First-principles data

the gas-phase dissociative ionization e⁻ + Nb(NtBu)F → Nb(NtBu)⁺ + F + 2 e⁻ by ωB97M-V//ωB97X-D3(BJ) (remark: not checked against measurements) → thermochemical threshold energy at 0 K 12.31 eV
orthorhombic GaPd2Y (Pnma, #62), crystal structure from r²SCAN, lattice constants ordered c < b < a by r2SCAN+SOC + Boltzmann transport with a constant mean free path (remark: not checked against measurements) → transverse orbital magnetoresistance Δρ/ρ (averaged over three axes, with field times mean free path at 100 T nm) 4.2 %, transverse orbital magnetoresistance Δρ/ρ (averaged over three axes, with field times mean free path at 1000 T nm) 80 %, longitudinal orbital magnetoresistance Δρ/ρ (averaged over three axes, with field times mean free path at 100 T nm) 1.4 %, longitudinal orbital magnetoresistance Δρ/ρ (averaged over three axes, with field times mean free path at 1000 T nm) 20 %